First-principles data

gas-phase reaction MoO2Br2 + Si(NH2)(OSiH3)3 → MoO(OSi(OSiH3)3)(NH2)Br2, second reactant: a molecular model of an amino group on oxide; surface modeled: silicon oxynitride by r2SCAN-D4//ωB97X-D3(BJ) (remark: not checked against measurements; the new group bends back onto the metal, which a surface may not allow) -> molar reaction enthalpy Δ_rH at T = 298 K -46.1 kJ/mol
the gas-phase protolysis W(NH2)F5 + NH3 → W(NH2)2F4 + HF by r2SCAN-D4//ωB97X-D3(BJ) (remark: the same calculation in ωB97M-V missed its lab check on transition metals' reaction enthalpies) -> molar reaction enthalpy Δ_rH at T = 298 K 50.0 kJ/mol
gas-phase formation of SnI4 and CH4 from Sn(CH3)I3 and HI by protonolysis by CCSD(T)//ωB97X-D3(BJ) -> molar reaction enthalpy Δ_rH at T = 298 K -99.9 kJ/mol
the gas-phase reaction Al(CH3CH(CH3)O)(CH3)2 + SiF(OSiH3)3 → Al(CH3CH(CH3)O)(CH3)F + Si(CH3)(OSiH3)3, second reactant: a molecular model of a fluoride; surface modeled: silica by CCSD(T)//ωB97X-D3(BJ) (remark: not checked against measurements) -> molar reaction enthalpy Δ_rH at T = 298 K -45.4 kJ/mol
gas-phase ligand exchange SiH(CH3)3 + Si(CH3)3(N(CH3)2) → SiH(CH3)2(N(CH3)2) + Si(CH3)4 by CCSD(T)//ωB97X-D3(BJ) (remark: not checked against measurements) -> molar reaction enthalpy Δ_rH at T = 298 K 1.1 kJ/mol
gas-phase formation of In(NH2)2Cl and HCl from In(NH2)Cl2 and NH3 by protonolysis by r2SCAN-D4//ωB97X-D3(BJ) -> molar reaction enthalpy Δ_rH at T = 298 K 100.1 kJ/mol
the gas-phase abstraction Ta(CH3O)5 + OH → Ta(CH3O)4(HCHO) + H2O by ωB97M-V//ωB97X-D3(BJ) (remark: this method missed its lab check on transition metals' reaction enthalpies) -> molar reaction enthalpy Δ_rH at T = 298 K -98.9 kJ/mol, reaction Gibbs energy Δ_rG at 100 °C and 1 bar -103.7 kJ/mol, reaction Gibbs energy Δ_rG at 200 °C and 1 bar -105.1 kJ/mol, reaction Gibbs energy Δ_rG at 300 °C and 1 bar -106.6 kJ/mol, reaction Gibbs energy Δ_rG at 400 °C and 1 bar -108.1 kJ/mol
gas-phase formation of SiH4 and CH3OH from SiH3OCH3 and H2 by protonolysis by PBE0-D3(BJ)//ωB97X-D3(BJ) -> molar reaction enthalpy Δ_rH at T = 298 K 68.3 kJ/mol
the gas-phase abstraction Ti(CH3)Cl3 + CH3 → Ti(CH2)Cl3 + CH4 by CCSD(T)//ωB97X-D3(BJ) (remark: the same calculation in ωB97M-V missed its lab check on transition metals' reaction enthalpies) -> molar reaction enthalpy Δ_rH at T = 298 K -21.1 kJ/mol
the gas-phase protolysis RuCl2(CO)3 + N2H4 → Ru(NH2NH)Cl(CO)3 + HCl by ωB97M-V//ωB97X-D3(BJ) (remark: this method missed its lab check on transition metals' reaction enthalpies) -> molar reaction enthalpy Δ_rH at T = 298 K -45.5 kJ/mol, reaction Gibbs energy Δ_rG at 100 °C and 1 bar -31.7 kJ/mol, reaction Gibbs energy Δ_rG at 200 °C and 1 bar -28.4 kJ/mol, reaction Gibbs energy Δ_rG at 300 °C and 1 bar -25.2 kJ/mol, reaction Gibbs energy Δ_rG at 400 °C and 1 bar -22.2 kJ/mol
the gas-phase silylation Rh(acac)(cod) + SiH2Cl2 → Rh(SiHCl2)(cod) + Hacac, Hacac: acetylacetone (enol), acac: acetylacetonate, cod: 1,5-cyclooctadiene by PW6B95-D3(BJ)//ωB97X-D3(BJ) (remark: not checked against measurements; an atom bridges the metal and another atom in the product) -> molar reaction enthalpy Δ_rH at T = 298 K 81.6 kJ/mol
gas-phase silylation MoH2(EtCp)2 + SiH4 → MoH(EtCp)2(SiH3) + H2 by PW6B95-D3(BJ)//ωB97X-D3(BJ) (remark: not checked against measurements) -> molar reaction enthalpy Δ_rH at T = 298 K -40.3 kJ/mol
the gas-phase protolysis Ti(CH3)Cl3 + N2H4 → Ti(NH2NH)(CH3)Cl2 + HCl by PW6B95-D3(BJ)//ωB97X-D3(BJ) (remark: the same calculation in ωB97M-V missed its lab check on transition metals' reaction enthalpies) -> molar reaction enthalpy Δ_rH at T = 298 K 23.9 kJ/mol
TaHBr4 + SiH4 → TaH2Br3 + SiH3Br (gas-phase ligand exchange) by PW6B95-D3(BJ)//ωB97X-D3(BJ) (remark: not checked against measurements) -> molar reaction enthalpy Δ_rH at T = 298 K 62.9 kJ/mol
WH2Cl3 + AlH3 → WH3Cl2 + AlH2Cl (gas-phase ligand exchange) by CCSD(T)//ωB97X-D3(BJ) (remark: not checked against measurements; a structure keeps a stray imaginary mode; strong spin-orbit coupling is left out) -> molar reaction enthalpy Δ_rH at T = 298 K -59.1 kJ/mol
the gas-phase protolysis Sc(Me-amd)Cp2 + HCl → Sc(Me-amd)CpCl + CpH, Me-amd: N,N'-dimethylacetamidinate by r2SCAN-D4//ωB97X-D3(BJ) (remark: the same calculation in ωB97M-V missed its lab check on transition metals' reaction enthalpies) -> molar reaction enthalpy Δ_rH at T = 298 K -30.1 kJ/mol
MoBr4 + SiH2Cl2 → MoHBr3 + SiHBrCl2 (gas-phase ligand exchange) by PBE0-D3(BJ)//ωB97X-D3(BJ) (remark: not checked against measurements) -> molar reaction enthalpy Δ_rH at T = 298 K 32.3 kJ/mol
gas-phase formation of ZrH3F and HF from ZrH2F2 and H2 by protonolysis by CCSD(T)//ωB97X-D3(BJ) (remark: the same calculation in ωB97M-V missed its lab check on transition metals' reaction enthalpies) -> molar reaction enthalpy Δ_rH at T = 298 K 231.5 kJ/mol
abstraction reaction CH3 + Sc(N(CH3)2)3 → Sc(CH3NCH2)(N(CH3)2)2 + CH4 (gas phase) by PBE0-D3(BJ)//ωB97X-D3(BJ) (remark: the same calculation in ωB97M-V missed its lab check on transition metals' reaction enthalpies) -> molar reaction enthalpy Δ_rH at T = 298 K -97.9 kJ/mol
the gas-phase protolysis WF6 + CH3SH → W(CH3S)F5 + HF by r2SCAN-D4//ωB97X-D3(BJ) (remark: the same calculation in ωB97M-V missed its lab check on transition metals' reaction enthalpies) -> molar reaction enthalpy Δ_rH at T = 298 K 65.2 kJ/mol
gas-phase abstraction by CH3 from the nickel aminoalkoxide Ni(dmap)2, yielding Ni(CH3N(CH3)CH2CH(CH2)O)(dmap) and CH4, dmap: 1-dimethylamino-2-propoxide by r2SCAN-D4//ωB97X-D3(BJ) (remark: the same calculation in ωB97M-V missed its lab check on transition metals' reaction enthalpies) -> molar reaction enthalpy Δ_rH at T = 298 K -12.7 kJ/mol
gas-phase conversion of YCl3 to Y(SiCl3)Cl2 via silylation by Si2Cl6 with release of SiCl4 by PW6B95-D3(BJ)//ωB97X-D3(BJ) (remark: not checked against measurements; a species has a lower isomer; an atom bridges the metal and another atom in the product) -> molar reaction enthalpy Δ_rH at T = 298 K 54.4 kJ/mol
gas-phase oxidative addition MoHCp(CO)2 + CH3CH2I → MoH(C2H5)CpI(CO)2 by r2SCAN-D4//ωB97X-D3(BJ) (remark: the same calculation in ωB97M-V missed its lab check on transition metals' reaction enthalpies) -> molar reaction enthalpy Δ_rH at T = 298 K -133.7 kJ/mol
gas-phase protolysis Ir(CH2CHCHCH2)Cp + N2H4 → Ir(CH2CHCHCH2)(NH2NH) + CpH by PW6B95-D3(BJ)//ωB97X-D3(BJ) (remark: the same calculation in ωB97M-V missed its lab check on transition metals' reaction enthalpies) -> molar reaction enthalpy Δ_rH at T = 298 K 153.6 kJ/mol